Relaxed structures from a DFT study of La on Hf's site next to interstitial H in HfO2 (Pca21)

They can include metastable forms, forms that only their symmetry keeps from distorting, and reference structures, such as a clean host or a free molecule. Many lattices were held, and may come from another functional. Learned potentials proposed many of the starting structures, and made any amorphous part.

A supercell with the defect (1 H, 47 Hf, 1 La and 96 O atoms, charge +1, net moment 1 μB), relaxed in HSE06:
145
Lattice="-5.2461 -10.0602 5.0588 -5.2461 5.0301 -10.1176 5.2461 -5.0301 -10.1176" pbc="T T T"
Hf -0.254 -0.997 -17.677
O -1.402 -4.824 -16.452
O -1.411 0.232 -16.435
O -0.718 -2.161 -15.924
Hf -2.441 -6.202 -15.178
Hf -2.449 -1.188 -15.179
Hf 0.161 -3.847 -15.115
O -3.836 -5.237 -13.907
O -1.232 -4.87 -13.902
O -3.835 -0.205 -13.931
O -1.226 0.19 -13.914
O -1.912 -7.238 -13.371
O -4.546 -2.882 -13.351
O -1.923 -2.183 -13.385
O -4.551 -7.907 -13.346
O 0.661 -2.907 -13.252
Hf -2.781 1.151 -12.665
Hf -2.82 -8.892 -12.622
Hf -5.416 -6.2 -12.637
Hf -0.172 -6.212 -12.638
Hf -2.796 -3.869 -12.639
Hf 2.447 -3.854 -12.636
Hf -0.189 -1.186 -12.625
O -4.015 -0.202 -11.452
O -4.031 -10.234 -11.381
O -1.364 -9.854 -11.366
O -4.023 -5.223 -11.378
O 1.227 -5.233 -11.381
O -1.402 -4.852 -11.39
O 3.85 -4.842 -11.37
O -1.412 0.189 -11.391
O -3.32 -7.896 -10.821
O -5.938 -7.181 -10.801
O -0.7 -7.185 -10.82
O -3.326 -2.874 -10.825
O 1.936 -2.878 -10.8
O -5.951 -2.16 -10.829
O -0.719 -2.187 -10.841
O -3.329 2.148 -10.754
Hf -5.096 1.098 -10.241
Hf -2.435 -11.201 -10.061
Hf -5.067 -8.865 -10.079
Hf 0.17 -8.862 -10.094
Hf -2.449 -6.196 -10.11
Hf 2.784 -6.199 -10.109
Hf -5.069 -3.854 -10.111
Hf 0.173 -3.871 -10.139
Hf -2.448 -1.19 -10.097
O -3.847 -5.228 -8.853
O 1.376 -5.229 -8.86
O -6.472 -4.834 -8.863
O -1.23 -4.831 -8.86
O 3.97 -4.771 -8.859
O -3.945 -0.246 -8.938
O -1.09 0.062 -8.926
O -3.845 -10.243 -8.841
O -1.208 -9.865 -8.836
O -6.469 0.262 -8.849
O -1.909 -12.207 -8.264
O -4.545 -7.894 -8.283
O 0.686 -7.891 -8.289
O -7.179 -7.182 -8.277
O -1.924 -7.196 -8.299
O 3.284 -7.141 -8.261
O -4.553 -2.889 -8.273
O 0.7 -2.878 -8.322
O -1.938 -2.161 -8.273
O -7.154 -2.138 -8.308
O -4.754 2.201 -8.307
H -5.449 1.637 -7.926
Hf -0.167 -11.226 -7.564
Hf -2.788 -8.886 -7.571
Hf 2.412 -8.871 -7.569
Hf -5.416 -6.195 -7.592
Hf -0.182 -6.19 -7.585
Hf -2.791 -3.866 -7.59
Hf -8.044 -3.825 -7.617
Hf 2.412 -3.838 -7.593
Hf -5.39 -1.163 -7.587
Hf -0.134 -1.216 -7.564
La -2.621 1.282 -7.551
O -9.272 -5.205 -6.366
O -6.634 -4.799 -6.354
O -4.023 -10.266 -6.325
O 1.223 -10.246 -6.315
O -1.403 -9.863 -6.314
O -4.025 -5.229 -6.319
O 1.22 -5.22 -6.334
O -1.409 -4.858 -6.331
O -4.051 -0.205 -6.271
O -1.267 0.066 -6.225
O -0.692 -12.209 -5.751
O -3.325 -7.896 -5.771
O 1.903 -7.897 -5.757
O -5.978 -7.195 -5.784
O -0.704 -7.198 -5.76
O -8.576 -2.865 -5.787
O -3.332 -2.878 -5.759
O 1.913 -2.859 -5.768
O -5.95 -2.169 -5.77
O -0.716 -2.242 -5.767
O -3.391 2.221 -5.514
Hf -7.737 -6.142 -5.208
Hf 0.167 -13.903 -5.068
Hf -5.053 -8.899 -5.089
Hf -2.443 -6.207 -5.063
Hf -5.037 -3.831 -5.083
Hf -2.445 -11.236 -5.044
Hf 0.167 -8.894 -5.047
Hf 0.179 -3.882 -5.044
Hf -2.445 -1.186 -5.034
O -3.795 -10.232 -3.796
O -1.203 -9.872 -3.787
O -9.154 -5.229 -3.833
O -3.839 -5.224 -3.783
O -1.222 -4.851 -3.796
O -6.506 -4.84 -3.782
O -3.846 -0.212 -3.768
O -1.228 0.199 -3.764
O -7.153 -6.745 -3.296
O -1.929 -12.205 -3.208
O -4.62 -7.909 -3.235
O -1.942 -7.203 -3.247
O -4.552 -2.894 -3.242
O 0.702 -2.88 -3.206
O -1.925 -2.172 -3.242
Hf -2.788 -8.903 -2.526
Hf -5.302 -6.168 -2.468
Hf -0.179 -6.235 -2.549
Hf -2.791 -3.847 -2.524
Hf -0.193 -1.179 -2.525
O -3.979 -10.26 -1.27
O -1.393 -9.853 -1.266
O -1.398 -4.853 -1.28
O -3.994 -5.199 -1.228
O -6.022 -7.279 -0.809
O -3.354 -7.861 -0.73
O -3.326 -2.858 -0.716
O -0.715 -2.18 -0.728
Hf -2.44 -11.231 0
Hf -5.056 -8.92 0.009
Hf -2.444 -6.202 0.022
O -3.845 -10.246 1.251
O -3.844 -5.216 1.275
O -4.536 -7.875 1.798
